We ran DLPNO-CCSD(T)/CBS//B3LYP-D4 plus ωB97M-V/SMD solvation with no outer waters on [Bi(NH2OH)(H2O)7]³⁺ + NH2OH ⇌ [Bi(NH2OH)2(H2O)6]³⁺ + H2O in water (ligand, in any protonation state: hydroxylamine) (remark: the same calculation in ωB97M-V/SMD missed its lab check; the method's mean absolute error on like measurements is 9.5 log units) and found that its base-10 logarithm of the binding constant K at 25 °C is 3.0. When the N(O)–N(O) complex in cubic Y2O3 (charge +2, spin 1, about C2 symmetry, nucleus: O with 4 Y at 2.20 to 2.35 Å, 4.61 Å from the atom with the most spin, mean of 2 alike) is calculated with HSE06, the oxygen-17 hyperfine interaction tensor eigenvalue closest to zero is -0.64 MHz, the intermediate-magnitude principal value of the ¹⁷O hyperfine tensor is -0.72 MHz, the ¹⁷O principal hyperfine coupling constant (largest in magnitude) is -1.74 MHz and the core correction A1c to the ¹⁷O Fermi-contact hyperfine coupling is 0.27 MHz. When an O atom (bonded to 1 In and 3 Zn; 2.97 Å from the defect) at an O vacancy holding two H (charge +2; as one H on metal and a hydroxyl; the missing O was bonded to 4 Zn; nearest metals Zn at 1.7 Å, Zn at 2.0 Å, Zn at 2.2 Å, Zn at 2.6 Å and In at 3.1 Å) in amorphous In-Zn mixed oxide with a molar In-to-Zn ratio of 1:5 is calculated with LAK on r2SCAN geometries (remark: such values missed their lab check; a learned potential made the glass; includes a lasting rearrangement of the glass), the ¹⁷O quadrupolar coupling constant C_Q is -1.53 MHz. When an O atom (bonded to 2 Ga and 2 Zn; 3.89 Å from the defect) at interstitial H (charge +1; as a hydroxyl; nearest metals Zn at 2.3 Å, Zn at 2.4 Å, Zn at 2.4 Å, Ga at 2.6 Å and Zn at 3.1 Å) in amorphous Ga-Zn oxide (Ga:Zn = 1:5) is calculated with r²SCAN (remark: such values missed their lab check; a learned potential made the glass; includes a lasting rearrangement of the glass), the ¹⁷O quadrupolar coupling constant C_Q is 3.10 MHz and the quadrupolar asymmetry parameter ηQ is 0.73. When the band of the N-H stretch of hydrogen-bonded NH bonded to two Si (one mode per cell) at the reacting site after the step O-H* + HfCl4 → O-HfCl3* + HCl on β-Si3N4(0001) with 6.0 OH/nm² and 6.0 NH/nm² (cell area 1.5 nm²) is calculated with PBEsol (remark: the product may have lower forms), the mean bond distance of the stretching bonds is 1.028 Å. When the elementary step N(CH3)2* → CH3NCH2* + H* on the Al/Cu-terminated η2-CuAl(001) surface, with cell axes ordered b < c < a is calculated with rev-vdW-DF2 (remark: the barrier may be too low, as DFT didn't follow the whole path), the d(C–H) at the transition state for the bond being cleaved is 1.97 Å, the magnitude of the TS imaginary frequency with the slab atoms held fixed is 77 cm-1, the net QTAIM charge on the adsorbate in the transition state is -0.88 e and the zero-point energy correction to the forward activation energy is -0.14 eV. We ran binary-encounter-Bethe (BEB) theory on G0W0 levels//ωB97X-D3(BJ) on gaseous SiF4(NH3) (name: amminetetrafluorosilicon) (remark: this method missed its lab check) and found that its maximum total electron-impact ionization cross section is 9.82 Å². When the reaction SiI* + H* → HI* + Si* on Si-terminated NiSi2(111) precovered with 15.6 Si per nm² (surface cell area 1.15 nm²) is calculated with r2SCAN+rVV10//rev-vdW-DF2 (remark: not checked against measurements; the surface itself rearranges; an adsorbed state may be short-lived), the ΔrE for separately adsorbed species is 1.44 eV. We ran ωB97M-V/SMD//B3LYP-D4 on the breaking of the In-P bond in a cluster model of InP, In(OH)2(H2O)-PH2, on reaction with H2SO4 in the aqueous phase (3 more waters included explicitly, 1 mol dm⁻³ etchant with its components already associated, metal first takes up the new ligand) (remark: this method missed its lab check; the change with temperature is unreliable; the metal has fewer neighbors than in many solids, so may react far more easily than its film; the metal may hold too few waters; ωB97M-V's barriers on metals are below measured ones) and found that its Gibbs free energy of activation ΔG‡ at 80 °C for the greatest climb from the reactants or any previously reached minimum (whether or not on the path) is 88.1 kJ mol⁻¹, its log10 of the pseudo-first-order Eyring rate constant per bond in s⁻¹ at 80 °C and 1 mol/L preassociated etchant is -0.2, its Gibbs free energy of activation ΔG‡ at 160 °C for the greatest climb from the reactants or any previously reached minimum (whether or not on the path) is 88.8 kJ mol⁻¹ and its log10 of the pseudo-first-order Eyring rate constant per bond in s⁻¹ at 160 °C and 1 mol/L preassociated etchant is 2.3. When CH3CH(CH3)OH* → CH3C(CH3)OH* + H* on Rh(111) with 2.5 Me-amd per nm² (1.57 nm² cell, Me-amd: N,N'-dimethylacetamidinate) is calculated with optB88-vdW//rev-vdW-DF2 (remark: the same calculation in rev-vdW-DF2 missed its lab check on clean surfaces' barriers), the forward activation barrier from the adsorbed reactant is 1.19 eV. When H2 on Al-terminated γ-TiAl(110) with 7.3 I nm⁻² preadsorbed (surface cell area 1.37 nm²) is calculated with r2SCAN+rVV10//rev-vdW-DF2 (remark: the same calculation in rev-vdW-DF2 missed its lab check on clean surfaces; the surface itself rearranges; the layer rearranges into a lower form than its reference; an adsorbed state may be short-lived; the search may have missed a lower arrangement of the layer; may include a further rebuilding of the surface; the slab's lower magnetic state isn't used), the E_ads (negative if bound) is -0.04 eV and the ΔE_ads relative to the clean surface (positive = weaker adsorption) is 0.00 eV. We ran PBEsol ΔSCF on r2SCAN+rVV10 geometries on a Br atom (no bond to the surface; accepting 3 H bonds from N, accepting an H bond from O) of reacted HBr (split into Br (with no bond to the surface) and H (on N)) on amorphous Si2N2O with 1.7 NH2, 3.4 OH and 3.4 NH per nm² (coverage 0.85 per nm²) (remark: its lab check passed, but had no case like this; one small patch, and a learned potential made the glass; the surface is metastable, as it has a lower form; other products may be lower) and found that its Br 3d5/2 core-level binding energy (CLBE, from the surface's pre-adsorption vacuum level, aligned to one measured peak) is 72.49 eV. When SiHMe3 adsorbed on GaN(0001), with NH2 on three in four of the top Ga atoms and NH3 on the rest (intact molecule, surface coverage 0.95 nm^-2) is calculated with rev-vdW-DF2//r2SCAN+rVV10 (remark: not checked against measurements; the slab has an unscreened polarization field), the adsorption energy E_ads (negative = exothermic) is -0.32 eV. We ran DD-PBE0 on HSE06 geometries on the La(Al)–F(O) complex in corundum (Al2O3) (charge 0, spin 1/2, about C1 symmetry, nucleus: La with 9 O at 2.15 to 3.05 Å and 1 F at 2.22 Å, part of the defect, 3.09 Å from the atom with the most spin) (remark: this charge is never the stable one) and found that its net spin within the atom's Voronoi cell is 0.188 electrons. When Fd-3m diamond containing 2.8×10²¹ cm⁻³ of substitutional Bi (1.56% of all C sites) (neutral dopants in a periodic supercell, lattice constants fixed at the undoped r2SCAN values, -43m site symmetry) is calculated with r²SCAN (remark: not checked against measurements), the mean radius R1 of the first coordination shell of Bi is 1.931 Å, the Bi offset from the regular lattice position is 0.00 Å and the average distance from the original host atom to its nearest neighbors before substitution is 1.541 Å. We ran LAK on r2SCAN geometries on an In atom (bonded to 5 O; 3.43 Å from the defect) at an O vacancy holding one H (charge +1; as H on metal; the missing O was bonded to 2 Ga and 1 Zn; nearest metals Ga at 1.7 Å, Zn at 2.1 Å, Ga at 2.8 Å, Zn at 2.9 Å and In at 3.4 Å) in amorphous In-Ga-Zn oxide (In:Ga:Zn = 2:1:2) (remark: such values missed their lab check, which had only other elements; a learned potential made the glass; includes a lasting rearrangement of the glass) and found that its ¹¹⁵In quadrupolar coupling constant C_Q is 105 MHz.